DFT results

According to LDA, Al2GaHf (P4/mmm, No. 123) has a D(E) averaged from about 0.2 eV below to about 0.2 eV above EF of 0.436 states/eV per atom, an isotropically averaged Drude plasma energy of 7.368 eV, an ab-plane unscreened plasma frequency of 7.338 eV, a Drude ħω_p (c-axis component) of 7.428 eV, an orientation-averaged ρλ product of 8.678 10⁻¹⁶ Ω m² and a resistivity–mean free path product in the basal plane of 8.708 10⁻¹⁶ Ω m².